Calculated properties

scalar-relativistic MP2 gives a free pair of neutral scandium and rhenium atoms (lowest electronic state found, relative to the separate atoms) (remark: not checked against measurements; lacks spin-orbit coupling, which matters here) an interaction energy (1 Å apart) of 127.5 eV, an interaction energy (1.1 Å apart) of 76.08 eV and an interaction energy (1.2 Å apart) of 44.57 eV.
scalar-relativistic r2SCAN gives a free pair of neutral helium and barium atoms (lowest electronic state found, relative to the separate atoms) (remark: not checked against measurements) an interaction energy (0.1 Å apart) of 7460.1 eV, an interaction energy (0.125 Å apart) of 5173.3 eV, an interaction energy (0.15 Å apart) of 3794.6 eV, an interaction energy (0.2 Å apart) of 2260.6 eV, an interaction energy (0.25 Å apart) of 1442.0 eV and an interaction energy (0.3 Å apart) of 963.1 eV.
scalar-relativistic Hartree-Fock predicts that a free pair of neutral iron and iodine atoms (lowest electronic state found, relative to the separate atoms) (remark: not checked against measurements) has an interaction energy (1.3 Å apart) of 49.92 eV, an interaction energy (1.4 Å apart) of 33.26 eV, an interaction energy (1.5 Å apart) of 22.25 eV, an interaction energy (1.6 Å apart) of 14.85 eV, an interaction energy (1.8 Å apart) of 5.921 eV and an interaction energy (2 Å apart) of 1.340 eV.
scalar-relativistic MP2 predicts that a free pair of neutral indium and tellurium atoms (lowest electronic state found, relative to the separate atoms) (remark: not checked against measurements) has an interaction energy (1.5 Å apart) of 32.27 eV, an interaction energy (1.6 Å apart) of 20.60 eV, an interaction energy (1.8 Å apart) of 7.350 eV, an interaction energy (2 Å apart) of 1.221 eV, an interaction energy (2.2 Å apart) of -1.457 eV and an interaction energy (2.4 Å apart) of -2.431 eV.
scalar-relativistic LDA predicts that a free pair of neutral copper and iridium atoms (lowest electronic state found, relative to the separate atoms) (remark: not checked against measurements) has an interaction energy (0.35 Å apart) of 7812.5 eV, an interaction energy (0.4 Å apart) of 5285.5 eV, an interaction energy (0.45 Å apart) of 3705.5 eV, an interaction energy (0.5 Å apart) of 2662.6 eV, an interaction energy (0.6 Å apart) of 1406.4 eV and an interaction energy (0.7 Å apart) of 760.3 eV.
scalar-relativistic Hartree-Fock predicts that a free pair of neutral oxygen and sodium atoms (lowest electronic state found, relative to the separate atoms) (remark: not checked against measurements) has an interaction energy (0.07 Å apart) of 11408.3 eV, an interaction energy (0.1 Å apart) of 6772.5 eV, an interaction energy (0.125 Å apart) of 4750.3 eV, an interaction energy (0.15 Å apart) of 3501.3 eV, an interaction energy (0.2 Å apart) of 2119.0 eV and an interaction energy (0.25 Å apart) of 1392.1 eV.
scalar-relativistic Hartree-Fock gives a free pair of neutral iodine and gold atoms (lowest electronic state found, relative to the separate atoms) (remark: not checked against measurements) an interaction energy (0.9 Å apart) of 558.8 eV, an interaction energy (1 Å apart) of 356.7 eV, an interaction energy (1.1 Å apart) of 227.0 eV, an interaction energy (1.2 Å apart) of 145.1 eV, an interaction energy (1.3 Å apart) of 93.26 eV and an interaction energy (1.4 Å apart) of 60.16 eV.
scalar-relativistic LDA gives a free pair of neutral lithium and thallium atoms (lowest electronic state found, relative to the separate atoms) (remark: not checked against measurements; lacks spin-orbit coupling, which matters here) an interaction energy (0.7 Å apart) of 148.1 eV, an interaction energy (0.8 Å apart) of 93.58 eV, an interaction energy (0.9 Å apart) of 59.98 eV, an interaction energy (1 Å apart) of 38.97 eV, an interaction energy (1.1 Å apart) of 25.72 eV and an interaction energy (1.2 Å apart) of 17.19 eV.
scalar-relativistic PBE0 predicts that an isolated pair of neutral Mn and Ir atoms (lowest electronic state found, relative to the separate atoms) (remark: not checked against measurements) has an interaction energy (0.3 Å apart) of 10562.6 eV, an interaction energy (0.35 Å apart) of 7009.2 eV, an interaction energy (0.4 Å apart) of 4750.5 eV, an interaction energy (0.45 Å apart) of 3319.7 eV, an interaction energy (0.5 Å apart) of 2385.9 eV and an interaction energy (0.6 Å apart) of 1294.8 eV.
scalar-relativistic LDA predicts that a free pair of neutral scandium and tellurium atoms (lowest electronic state found, relative to the separate atoms) (remark: not checked against measurements) has an interaction energy (0.6 Å apart) of 1039.3 eV, an interaction energy (0.7 Å apart) of 610.9 eV, an interaction energy (0.8 Å apart) of 384.4 eV, an interaction energy (0.9 Å apart) of 253.9 eV, an interaction energy (1 Å apart) of 171.4 eV and an interaction energy (1.1 Å apart) of 115.7 eV.
scalar-relativistic CCSD(T) predicts that a free pair of neutral manganese and indium atoms (lowest electronic state found, relative to the separate atoms) (remark: not checked against measurements) has an interaction energy (0.3 Å apart) of 7879.7 eV, an interaction energy (0.35 Å apart) of 5304.8 eV, an interaction energy (0.4 Å apart) of 3704.5 eV, an interaction energy (0.45 Å apart) of 2676.5 eV, an interaction energy (0.5 Å apart) of 1974.2 eV and an interaction energy (0.6 Å apart) of 1059.4 eV.
scalar-relativistic Hartree-Fock gives an isolated pair of neutral Sb and Hf atoms (lowest electronic state found, relative to the separate atoms) (remark: not checked against measurements; lacks spin-orbit coupling, which matters here) an interaction energy (1.8 Å apart) of 12.69 eV, an interaction energy (2 Å apart) of 5.139 eV, an interaction energy (2.2 Å apart) of 1.686 eV and an interaction energy (2.4 Å apart) of 0.387 eV.
scalar-relativistic r2SCAN gives a free pair of neutral zinc and thallium atoms (lowest electronic state found, relative to the separate atoms) (remark: not checked against measurements) an interaction energy (0.35 Å apart) of 8464.4 eV, an interaction energy (0.4 Å apart) of 5806.6 eV, an interaction energy (0.45 Å apart) of 4108.5 eV, an interaction energy (0.5 Å apart) of 2950.3 eV, an interaction energy (0.6 Å apart) of 1553.9 eV and an interaction energy (0.7 Å apart) of 869.8 eV.
scalar-relativistic PBE0 gives a free pair of neutral arsenic and zirconium atoms (lowest electronic state found, relative to the separate atoms) (remark: not checked against measurements) an interaction energy (1.3 Å apart) of 44.27 eV, an interaction energy (1.4 Å apart) of 28.82 eV, an interaction energy (1.5 Å apart) of 17.95 eV, an interaction energy (1.6 Å apart) of 10.59 eV, an interaction energy (1.8 Å apart) of 1.799 eV and an interaction energy (2 Å apart) of -2.038 eV.
scalar-relativistic ωB97M-V predicts that an isolated pair of neutral Cr and Br atoms (lowest electronic state found, relative to the separate atoms) (remark: not checked against measurements) has an interaction energy (2 Å apart) of -2.373 eV.
scalar-relativistic CCSD(T) predicts that a free pair of neutral lithium and argon atoms (lowest electronic state found, relative to the separate atoms) (remark: not checked against measurements) has an interaction energy (0.6 Å apart) of 110.9 eV, an interaction energy (0.7 Å apart) of 74.13 eV, an interaction energy (0.8 Å apart) of 52.30 eV, an interaction energy (0.9 Å apart) of 37.17 eV, an interaction energy (1 Å apart) of 25.95 eV and an interaction energy (1.1 Å apart) of 17.77 eV.
scalar-relativistic ωB97M-V gives a free pair of neutral neon and rubidium atoms (lowest electronic state found, relative to the separate atoms) (remark: not checked against measurements) an interaction energy (1.1 Å apart) of 46.57 eV, an interaction energy (1.2 Å apart) of 32.93 eV, an interaction energy (1.3 Å apart) of 23.46 eV, an interaction energy (1.4 Å apart) of 16.63 eV, an interaction energy (1.5 Å apart) of 11.66 eV and an interaction energy (1.6 Å apart) of 8.092 eV.
scalar-relativistic ωB97M-V predicts that an isolated pair of neutral H and Fe atoms (lowest electronic state found, relative to the separate atoms) (remark: not checked against measurements) has an interaction energy (0.05 Å apart) of 5224.6 eV, an interaction energy (0.07 Å apart) of 3309.6 eV, an interaction energy (0.1 Å apart) of 1961.6 eV, an interaction energy (0.125 Å apart) of 1385.5 eV, an interaction energy (0.15 Å apart) of 1029.2 eV and an interaction energy (0.2 Å apart) of 618.9 eV.
scalar-relativistic r2SCAN gives a free pair of neutral manganese and ruthenium atoms (lowest electronic state found, relative to the separate atoms) (remark: not checked against measurements) an interaction energy (0.6 Å apart) of 985.7 eV, an interaction energy (0.7 Å apart) of 532.5 eV, an interaction energy (0.8 Å apart) of 296.7 eV, an interaction energy (0.9 Å apart) of 171.4 eV, an interaction energy (1 Å apart) of 100.5 eV and an interaction energy (1.1 Å apart) of 58.65 eV.
scalar-relativistic LDA gives a free pair of neutral argon and lanthanum atoms (lowest electronic state found, relative to the separate atoms) (remark: not checked against measurements) an interaction energy (3.25 Å apart) of -0.059 eV and an interaction energy (3.5 Å apart) of -0.054 eV.
scalar-relativistic MP2 gives an isolated pair of neutral Ne atoms (lowest electronic state found, relative to the separate atoms) (remark: the same calculation in r2SCAN missed its lab check on noble gases' repulsion below 80 eV) an interaction energy (1.4 Å apart) of 5.999 eV, an interaction energy (1.5 Å apart) of 3.776 eV, an interaction energy (1.6 Å apart) of 2.376 eV, an interaction energy (1.8 Å apart) of 0.936 eV, an interaction energy (2 Å apart) of 0.363 eV and an interaction energy (2.2 Å apart) of 0.137 eV.
scalar-relativistic r2SCAN predicts that a free pair of neutral calcium and zinc atoms (lowest electronic state found, relative to the separate atoms) (remark: not checked against measurements) has an interaction energy (1.1 Å apart) of 57.12 eV, an interaction energy (1.2 Å apart) of 38.08 eV, an interaction energy (1.3 Å apart) of 25.80 eV, an interaction energy (1.4 Å apart) of 17.88 eV, an interaction energy (1.5 Å apart) of 12.72 eV and an interaction energy (1.6 Å apart) of 9.277 eV.
scalar-relativistic PBE0 gives an isolated pair of neutral Si and Ar atoms (lowest electronic state found, relative to the separate atoms) (remark: not checked against measurements) an interaction energy (1.6 Å apart) of 6.657 eV, an interaction energy (1.8 Å apart) of 2.992 eV, an interaction energy (2 Å apart) of 1.343 eV, an interaction energy (2.2 Å apart) of 0.575 eV, an interaction energy (2.4 Å apart) of 0.216 eV and an interaction energy (2.6 Å apart) of 0.055 eV.
scalar-relativistic r2SCAN gives a free pair of neutral sodium and rhenium atoms (lowest electronic state found, relative to the separate atoms) (remark: not checked against measurements; lacks spin-orbit coupling, which matters here) an interaction energy (0.9 Å apart) of 148.5 eV, an interaction energy (1 Å apart) of 96.42 eV, an interaction energy (1.1 Å apart) of 63.03 eV, an interaction energy (1.2 Å apart) of 41.75 eV, an interaction energy (1.3 Å apart) of 27.90 eV and an interaction energy (1.4 Å apart) of 18.76 eV.
scalar-relativistic Hartree-Fock gives a free pair of neutral indium and hafnium atoms (lowest electronic state found, relative to the separate atoms) (remark: not checked against measurements) an interaction energy (0.4 Å apart) of 7880.3 eV, an interaction energy (0.45 Å apart) of 5426.8 eV, an interaction energy (0.5 Å apart) of 3834.7 eV, an interaction energy (0.6 Å apart) of 2070.3 eV, an interaction energy (0.7 Å apart) of 1186.5 eV and an interaction energy (0.8 Å apart) of 697.0 eV.
scalar-relativistic ωB97M-V gives a free pair of neutral rubidium and iodine atoms (lowest electronic state found, relative to the separate atoms) (remark: not checked against measurements) an interaction energy (0.3 Å apart) of 11403.5 eV, an interaction energy (0.35 Å apart) of 7811.2 eV, an interaction energy (0.4 Å apart) of 5388.8 eV, an interaction energy (0.45 Å apart) of 3832.1 eV, an interaction energy (0.5 Å apart) of 2826.4 eV and an interaction energy (0.6 Å apart) of 1648.6 eV.
scalar-relativistic Hartree-Fock gives a free pair of neutral nitrogen and tungsten atoms (lowest electronic state found, relative to the separate atoms) (remark: not checked against measurements) an interaction energy (0.2 Å apart) of 8163.8 eV, an interaction energy (0.25 Å apart) of 4985.1 eV, an interaction energy (0.3 Å apart) of 3247.0 eV, an interaction energy (0.35 Å apart) of 2180.9 eV, an interaction energy (0.4 Å apart) of 1503.1 eV and an interaction energy (0.45 Å apart) of 1066.2 eV.
scalar-relativistic ωB97M-V gives a free pair of neutral molybdenum and cesium atoms (lowest electronic state found, relative to the separate atoms) (remark: not checked against measurements) an interaction energy (1.4 Å apart) of 56.71 eV, an interaction energy (1.5 Å apart) of 38.17 eV, an interaction energy (1.6 Å apart) of 25.52 eV, an interaction energy (1.8 Å apart) of 11.31 eV, an interaction energy (2 Å apart) of 4.985 eV and an interaction energy (2.2 Å apart) of 2.341 eV.
scalar-relativistic MP2 gives an isolated pair of neutral Fe and In atoms (lowest electronic state found, relative to the separate atoms) (remark: not checked against measurements) an interaction energy (0.8 Å apart) of 365.4 eV, an interaction energy (0.9 Å apart) of 233.9 eV, an interaction energy (1 Å apart) of 151.6 eV, an interaction energy (1.1 Å apart) of 99.63 eV, an interaction energy (1.8 Å apart) of 4.764 eV and an interaction energy (2 Å apart) of 1.652 eV.
scalar-relativistic MP2 gives a free pair of neutral carbon and phosphorus atoms (lowest electronic state found, relative to the separate atoms) (remark: not checked against measurements) an interaction energy (0.3 Å apart) of 971.4 eV, an interaction energy (0.35 Å apart) of 673.5 eV, an interaction energy (0.4 Å apart) of 477.6 eV, an interaction energy (0.45 Å apart) of 346.6 eV, an interaction energy (0.5 Å apart) of 257.6 eV and an interaction energy (0.6 Å apart) of 152.1 eV.
scalar-relativistic PBE0 gives the isolated neutral Al–Al diatomic system (lowest electronic state found, relative to the separate atoms) (remark: not checked against measurements) an interaction energy (0.35 Å apart) of 1116.4 eV, an interaction energy (0.4 Å apart) of 815.5 eV, an interaction energy (0.45 Å apart) of 623.0 eV, an interaction energy (0.5 Å apart) of 494.1 eV, an interaction energy (0.6 Å apart) of 290.9 eV and an interaction energy (0.7 Å apart) of 171.1 eV.
scalar-relativistic r2SCAN gives a free pair of neutral cobalt and rhodium atoms (lowest electronic state found, relative to the separate atoms) (remark: not checked against measurements) an interaction energy (0.7 Å apart) of 547.5 eV and an interaction energy (0.8 Å apart) of 310.1 eV.